Calculated properties

Within r2SCAN, hexagonal CrSi₂N₄ (P6₃/mmc) is found to have an E_f of -0.96 eV atom⁻¹. Co7Ni (R-3m) was studied in r2SCAN, where its magnetic moment equals 1.66 Bohr magnetons per atom. BeIn2S4 (Pnma) was studied in r²SCANh, where its calculated direct gap Eg^dir equals 2.28 eV and its volumetric mass density equals 4.29 g cm⁻³. LiAuF4 (P42/m) was studied in HSE06, where its calculated direct gap Eg^dir equals 4.84 eV. hexagonal GaMn₆YGe₅ (P-6m2) was studied in r2SCAN, where its volumetric mass density equals 7.10 g cm⁻³, its formation energy with respect to competing phases equals 41 meV per atom, its cohesive energy equals 3.81 eV atom⁻¹ and its density of states at the Fermi energy equals 0.55 per eV per atom. cubic MgSiF₆ (Fm-3m) was studied in PBE0, where its E_f equals -3.50 eV atom⁻¹. Within PBE, KVP2S7 (C2) is found to have a volumetric mass density of 2.24 g cm⁻³, a formation energy with respect to competing phases of 6 meV per atom and a cohesive energy of 3.74 eV atom⁻¹. orthorhombic TaCuLi₂Se₄ (I222) was studied in vdW-DF-cx, where its exfoliation energy per unit area equals 17.6 meV Å⁻². Within r2SCAN, HfOs (Pm-3m) is found to have a modulus of elasticity in shear of 131 GPa and a Young's modulus of 331 GPa. tetragonal Al₂Co₄MnSc (I4₁/amd) was studied in r2SCAN, where its atomic volume equals 12.4 Å³/atom. Within r2SCAN, hexagonal CaLi₂Ge (P6₃/mmc) is found to have an atomic volume of 20.6 Å³/atom. Within r2SCAN, Cd2Fe(CN)6 (P-31m) is found to have a magnetic moment of 0.00 Bohr magnetons per atom.